Calculations on SiMe2(NMe2)2 adsorbed on bare α-quartz SiO2(0001), closed by siloxane bridges (coverage 0.70 per nm², intact) with r2SCAN+rVV10 yield a surface preparation energy (distortion to the adsorption geometry) of 0.01 eV, an E_def(adsorbate) of 0.07 eV, an interaction energy between the deformed adsorbate and the deformed surface of -0.58 eV and a nonlocal dispersion contribution to the adsorption energy of -0.41 eV.